DFT results

With scalar-relativistic Hartree-Fock, we obtain for an isolated pair of neutral Ne and Cd atoms (lowest electronic state found, relative to the separate atoms) (remark: not checked against measurements) an interaction energy (0.2 Å apart) of 8871.8 eV, an interaction energy (0.25 Å apart) of 5457.7 eV, an interaction energy (0.3 Å apart) of 3578.5 eV, an interaction energy (0.35 Å apart) of 2484.6 eV, an interaction energy (0.4 Å apart) of 1792.0 eV and an interaction energy (0.45 Å apart) of 1304.7 eV.
Calculations on the Cu + Hf system (two neutral atoms in free space) (lowest electronic state found, relative to the separate atoms) with scalar-relativistic PBE0 (remark: not checked against measurements; lacks spin-orbit coupling, which matters here) yield an interaction energy (1 Å apart) of 141.5 eV, an interaction energy (1.1 Å apart) of 86.46 eV, an interaction energy (1.2 Å apart) of 53.11 eV, an interaction energy (1.3 Å apart) of 32.76 eV, an interaction energy (1.4 Å apart) of 20.31 eV and an interaction energy (1.5 Å apart) of 12.51 eV.